Calculated properties

melt-quenched amorphous InGaZnO4 (quench rate 3 K/ps), Ga atom (bonded to 4 O at 1.83 to 1.98 Å), defect-free, quenched sample 3 by r²SCAN with semicore states (remark: such values missed their lab check; a learned potential made the glass) -> ⁷¹Ga QCC (C_Q) 23.8 MHz